| compound | system | method | breaking Sn–Cl bond length [angstrom] | Mayer bond order of the breaking Sn–Cl bond | breaking Al–H bond length [angstrom] | Mayer bond order of the breaking Al–H bond | forming Sn–H bond length [angstrom] | Mayer's bond order for the nascent tin-hydrogen bond |
|---|---|---|---|---|---|---|---|---|
| saddle point for the gas-phase SnH₂Cl₂ + AlH₃ → SnH₃Cl + AlH₂Cl ligand-exchange reaction | on the singlet potential energy surface | ωB97X-D3(BJ) | 2.65 | 0.44 | 1.72 | 0.44 | 1.90 | 0.47 |